| compound | symmetry | system | method | remark | result |
|---|---|---|---|---|---|
| the aqueous conversion of [Zn(C2H7NO)(OH)(H2O)]⁺ (distorted tetrahedral, singlet, ligand bound by 1 alcohol OH and 1 amine N, protonated at coordinated alcohol O) to [Zn(C2H7NO)(OH)(H2O)2]⁺ (tetrahedral, singlet, ligand bound by 1 amine N, protonated at alcohol O) | - | balanced by liquid water; ligand, in any protonation state: ethanolamine | PBE0-D3(BJ)/SMD//B3LYP-D4 with no outer waters | not checked against measurements | standard Gibbs energy change at 25 °C 9.3 kJ/mol |
| F on O's site in amorphous InGaZnO4 | - | at an O site originally bonded to Ga at 1.91 Å, In at 2.14 Å, In at 2.26 Å, In at 2.33 Å, Fermi level at the conduction band minimum, against ½F2 and ½O2 | HSE06 | a learned potential made the glass; not checked against measurements; one site in one model | formation energy (charge +1) -0.89 eV; formation energy (charge -1) 1.36 eV |
| gaseous TiFCl3 | - | name: trichlorofluorotitanium | ωB97X-D3(BJ) | - | zero-point energy 0.187 eV; lowest harmonic wavenumber 122 cm-1; highest harmonic wavenumber 792 cm-1 |
| Si$_{0.75}$Ge$_{0.25}$(110)/SiO$_{2}$ interface with Si$_{0.75}$Ge$_{0.25}$ pseudomorphically strained to Si | - | Si dangling bond (backed by three Si, a centre of the Pb family) near the interface, 0.7 Å into the Si0.75Ge0.25 from interface 2, total charge +1, reaction: Si-H + H in a bond of the channel → bare Si + H2 | HSE06 | one path at one site in one model; the H2 is bound to the site; an end point may not be fully relaxed; this method missed its lab check | energy of the initial state relative to the neutral dangling bond alone, H2 in the gas and a hole at the valence edge of Si0.75Ge0.25 -0.16 eV; energy of the transition state relative to the neutral dangling bond alone, H2 in the gas and a hole at the valence edge of Si0.75Ge0.25 0.72 eV; energy of the final state relative to the neutral dangling bond alone, H2 in the gas and a hole at the valence edge of Si0.75Ge0.25 0.04 eV |
| α-quartz SiO$_{2}$ | - | P$_{Si}$, net spin 0 μB at charge +1 and 1 μB at charge 0 | HISS | one charge is never the lowest (negative U) | mass-weighted displacement ΔQ between the charge states (+1/0) 4.84 amu^½ Å; largest displacement of an atom between the charge states (+1/0) 0.55 Å |
| gas-phase reaction Zn(OEt)2 → Zn(OH)(OEt) + C2H4 | - | - | transition-state theory on ωB97M-V//PBE0-D3(BJ) | not checked against measurements | log10 of the high-pressure rate constant in s⁻¹ (200 °C) -14.2; log10 of the high-pressure rate constant in s⁻¹ (300 °C) -9.2; log10 of the high-pressure rate constant in s⁻¹ (400 °C) -5.7 |
| H-Ge(100) surface (2×1, 1 H on each dimer atom) | - | etch step (*Ge)GeF3 + HF(g) + H2O(g) → *GeH + GeF4(g) + H2O(g) (HF breaking the last Ge-Ge back bond, with H2O as the proton's relay; once the site has reacted with 2 HF), 1.28 nm² cell | r2SCAN+rVV10 | - | Ge-F distance at the transition state (a bond that the reaction forms) 1.83 Å; O-H distance at the transition state (a bond that the reaction forms) 1.00 Å; Ge-H distance at the transition state (a bond that the reaction forms) 1.87 Å; F-H distance at the transition state (a bond that the reaction breaks) 1.61 Å; O-H distance at the transition state (a bond that the reaction breaks) 1.32 Å; Ge-Ge distance at the transition state (a bond that the reaction breaks) 3.03 Å |
| one oxygen atom introduced into the amorphous Ti$_{37}$Al$_{27}$C$_{36}$ structure | - | in one cell, at the highest saddle of the easiest endless path, with nearby atoms Al 1.77, Al 1.78, Ti 2.12 Å away, without zero-point energy | r2SCAN | not checked against measurements; for H in metallic glasses such barriers are mostly above the measured ones; a learned potential made the glass | activation energy of permeation (per atom, from triplet O2 gas) -3.02 eV; activation energy of diffusion 1.50 eV |
| aqueous cleavage of the Hf-O bond of Hf(OH)3-OAl(OH)2(H2O) (a cluster model of doped or mixed HfO2) by F⁻ | - | 3 further explicit waters, etchant at 1 mol/L, a path on which the metal first binds the new group | ωB97M-V/SMD//B3LYP-D4 | this method missed its lab check; the metal has fewer neighbors than in many solids, so may react far more easily than its film; the metal may hold too few waters; ωB97M-V's barriers on metals are below measured ones; forms with a further bridge, which can be much lower, were left out | gas-phase electronic part of the Gibbs energy barrier at 25 °C 66.9 kJ/mol; continuum solvation part of the Gibbs energy barrier at 25 °C -16.4 kJ/mol; zero-point part of the Gibbs energy barrier at 25 °C 2.3 kJ/mol; thermal enthalpy part of the Gibbs energy barrier at 25 °C -4.4 kJ/mol; entropic (-TΔS) part of the Gibbs energy barrier at 25 °C 8.7 kJ/mol |
| extra Te atom at an interstitial site inside free-standing monolayer GaTe | - | - | HSE06 | - | most stable charge with Fermi level in mid gap 0.00 e; only stable charge 0.00 e |
| perovskite SrTiO3 with 3 Ba for Sr in 4 formula units | - | lowest arrangement found, (001) film at +2% biaxial strain, space group Pmm2 | r2SCAN+rVV10 | not checked against measurements; for one orientation of the dopants | largest displacement of O from its ideal site 0.06 Å |
| In on Si's site with added H near the interface of HfO2/SiO2 on Si0.75Ge0.25(001) strained to Si | - | 3.0 Å into the Si0.75Ge0.25 from interface 1, the upper (001) face of Si0.75Ge0.25 against SiO2 | HSE06 | one site in one model; not checked against measurements | binding energy (positive if bound) relative to a free H atom (charge 0 before and after) 2.18 eV; binding energy (positive if bound) relative to a free H atom (Fermi level at the VBM of Si0.75Ge0.25) 2.18 eV; binding energy (positive if bound) relative to a free H atom (Fermi level at mid-gap of Si0.75Ge0.25) 1.85 eV; binding energy (positive if bound) relative to a free H atom (Fermi level at the CBM of Si0.75Ge0.25) 1.40 eV |
| tetragonal (P42/nmc) ZrO2 with Ba on 3.12% of the cation sites and compensating vacancies on 1.56% of the O sites | - | clamped to the polar phase's (111) plane at -2% biaxial strain, in its own lowest orientation, one quasi-random Zr31BaO63 cell | LDA | the same calculation in r2SCAN+rVV10 missed its lab check; the tetragonal cell is distorted, and is tetragonal only on average | energy relative to the polar Pca21 film -15.1 meV per formula unit |
| an isolated pair of neutral B and P atoms | - | lowest electronic state found, relative to the separate atoms | scalar-relativistic PBE0 | not checked against measurements | interaction energy (0.07 Å apart) 9751.8 eV; interaction energy (0.1 Å apart) 5796.9 eV; interaction energy (0.125 Å apart) 4077.3 eV; interaction energy (0.15 Å apart) 3017.5 eV; interaction energy (0.2 Å apart) 1837.6 eV; interaction energy (0.25 Å apart) 1217.5 eV |
| reactant complex of the gas-phase reaction Ru(acac)2(CO) + SiH3OH → RuH(OSiH3)(acac)2(CO) | - | singlet; second reactant: a molecular model of a lone silanol, in its smallest model; surface modeled: silica; acac: acetylacetonate | PW6B95-D3(BJ)//ωB97X-D3(BJ) | not checked against measurements | enthalpy at 298 K relative to the separated reactants -90.6 kJ/mol |
| loss of the cyclo-CCHCHCHCH ligand from Ir(cyclo-CCHCHCHCH)(CH$_{2}$CHCHCH$_{2}$)* to the Ir(211) surface, leaving Ir(CH$_{2}$CHCHCH$_{2}$)* | - | - | rev-vdW-DF2 | this method puts whole depositions too far uphill | reaction energy (each species adsorbed separately) 0.13 eV |
| a single Mo adatom on Co(0001) with Zn in a quarter of its top layer | - | - | r2SCAN+rVV10 | not checked against measurements; the added element's arrangement is assumed | hopping diffusion barrier in the easiest direction 0.608 eV; barrier for exchange with a surface atom 1.215 eV |
| tetragonal P42/nmc Hf$_{0.25}$Zr$_{0.75}$O$_{2}$ with Y substituting 12.5% of the cation sites and charge-compensating vacancies on 3.12% of the O sites | - | stress-free, one quasi-random Zr21Hf7Y4O62 cell | PBEsol | the same calculation in r2SCAN+rVV10 missed its lab check; the tetragonal cell is distorted, and is tetragonal only on average | mean static permittivity (at fixed strain) 35.3; lowest principal static permittivity (at fixed strain) 30.9; middle principal static permittivity (at fixed strain) 36.0; highest principal static permittivity (at fixed strain) 38.9 |
| the reaction CH3CH(CH3)NCHCNC(CH2)CH2* + O* → CH3CH(CH2)NCHCNC(CH2)CH2* + OH* on Ni(111) | - | - | rev-vdW-DF2 | - | C-H distance in the transition state (breaking bond) 1.52 Å; H-O distance in the transition state (forming bond) 1.24 Å; magnitude of the transition state's imaginary frequency (rigid slab) 1554 cm-1; net Bader charge on the adsorbate in the transition state -1.78 e; zero-point correction to the forward barrier -0.20 eV |
| one adsorbed Rh atom at an A-type step (square microfacet) of Rh(111) with an alternating Rh–Co step edge | - | - | PBEsol | the same calculation in r2SCAN+rVV10 missed its lab check on barriers; the added element's arrangement is assumed | hopping barrier on the upper terrace 0.216 eV; hopping barrier along the step's foot 0.872 eV; barrier for descending the step by a hop, from its upper edge 0.644 eV; Ehrlich-Schwoebel barrier by a hop (descent saddle less terrace saddle) 0.307 eV; barrier for descending the step by exchange, from its upper edge 0.211 eV; Ehrlich-Schwoebel barrier by exchange (descent saddle less terrace saddle) -0.126 eV |
| 2H-WS$_{2}$ | - | Si$_{S}$ | HSE06 | - | distance from the Si atom to its nearest neighbour, W (charge 0) 2.41 Å; displacement of the Si atom from the lattice site (charge 0) 0.04 Å; distance from the Si atom to its nearest neighbour, W (charge -1) 2.45 Å; displacement of the Si atom from the lattice site (charge -1) 0.09 Å |
| gas-phase dissociation AcOEt⁺ → CH3C(O)OCH2 + CH3⁺ | - | parent molecule: ethyl acetate | ωB97M-V//ωB97X-D3(BJ) | not checked against measurements; a structure keeps a stray imaginary mode | dissociation energy at 0 K 3.64 eV |
| wurtzite Al$_{0.83}$Sc$_{0.17}$N alloyed with La at 8.33% of the cation sites | - | stress-free, one quasi-random Al36Sc8La4N48 cell | PBEsol | the same calculation in r2SCAN+rVV10 missed its lab check | electromechanical coupling kt² 14.1 % |
| removal of one neutral bromine atom from gaseous BH$_{2}$Br⁻ to leave BH$_{2}$⁻ | - | - | ωB97M-V//ωB97X-D3(BJ) | not checked against measurements; a ground state's spin is unsure | dissociation energy at 0 K 4.49 eV |
| Ru(0001), with a quarter layer of O in hcp hollows (2×2) | - | As atom (bonded to 3 Ru of the surface) of reacted AsH3 (split into As (on Ru) and 3 × H (on Ru)), coverage 0.99 per nm² | r2SCAN ΔSCF on r2SCAN+rVV10 geometries | its lab check passed, but had no case like this; its calibration, in a metal, may not carry over; other products may be lower | core-level As 3d5/2 binding energy (from the Fermi level, calibrated to one measured line) 40.29 eV |
| wurtzite Al$_{0.67}$Sc$_{0.33}$N alloyed with La at 16.7% of the cation sites | - | (0001) film at +1% biaxial strain, one quasi-random Al24Sc16La8N48 cell, lowest unconstrained path found for polarization reversal in 48 formula units | HSE06 on r2SCAN+rVV10 geometries | - | calculated band gap (at the transition state) 3.36 eV |
| RuCp2 adsorbed on bare RuAl(110) | - | coverage 1.00 per nm², intact | r2SCAN+rVV10 | at best metastable, as a reacted form is lower in r2SCAN+rVV10 | net Bader charge on the adsorbate 0.01 e; work function change on adsorption -1.15 eV |
| otherwise H-covered Si(001)-2×1 | - | reaction SiH2Cl2(g) → SiHCl2* + H* (dissociative adsorption) at the two atoms of one dimer (bare Ge and bare Ge), 2.36 nm² cell | transition-state theory on HSE06-D3(BJ)//r2SCAN+rVV10 | r2SCAN+rVV10 missed its lab check on barriers | log10 of the rate constant of crossing the barrier in s⁻¹ (from the adsorbed state, 800 °C) 9.8; log10 of the rate constant of crossing the barrier in s⁻¹ (from the adsorbed state, 1000 °C) 10.1 |
| bare W(110) | - | reaction [C5H7O2]* + Ta(NMe2)5 → NMe2* + [C5H7O2]Ta(NMe2)4* (Ta(NMe2)5 = pentakis(dimethylamido)tantalum) at a full inhibitor layer of acetylacetone (enol) (bound by Hacac → C5H7O2* + ½ H2; 2.7 per nm²), less one molecule per cell,, 1.48 nm² cell, gas at 10 Pa | transition-state theory on r2SCAN+rVV10 | not checked against measurements; from a constrained structure, not a true saddle; the final products' energy is unknown; with estimated vibrations | log10 of the net rate per site in s⁻¹, ignoring competing reactions (150 °C) -32.2; log10 of the net rate per site in s⁻¹, ignoring competing reactions (250 °C) -27.3; log10 of the net rate per site in s⁻¹, ignoring competing reactions (350 °C) -23.9 |
| HfMoP (hafnium molybdenum phosphide) | P$\bar{6}$2m, #189 | r2SCAN structure | HSE06 | - | product ρλ of resistivity and mean free path (constant mean free path, along a) 42.7 ×10⁻¹⁶ Ω m²; product ρλ of resistivity and mean free path (constant mean free path, along c) 15.7 ×10⁻¹⁶ Ω m²; product ρλ of resistivity and mean free path (constant mean free path, from the conductivity's mean over directions) 27.1 ×10⁻¹⁶ Ω m² |
| tetragonal (P42/nmc) Hf0.5Zr0.5O2 with Pb on 6.25% of the cation sites and compensating vacancies on 3.12% of the O sites | - | stress-free, one quasi-random Hf15Zr15Pb2O62 cell | r2SCAN+rVV10 | not checked against measurements; the tetragonal cell is distorted, and is tetragonal only on average | shortest edge of the pseudocubic cell 5.116 Å; middle edge of the pseudocubic cell 5.125 Å; longest edge of the pseudocubic cell 5.178 Å |
| single In adatom on hydroxylated α-Al2O3(0001), with 15.3 bridging OH per nm² | - | unreacted with the surface | r2SCAN+rVV10 | this method missed its lab check | binding energy against the free atom (positive if bound) 0.99 eV |